SevenNet-l3i5 (machine-learned potential) gives ZrWCoSi2 [I-4m2] (+1.5% biaxial strain in the (110) plane) a strain energy E<sub>s</sub> of 6.037 meV per atom and a direction-averaged in-plane stress σ<sub>ip</sub> (positive for tension) of 4.147 GPa.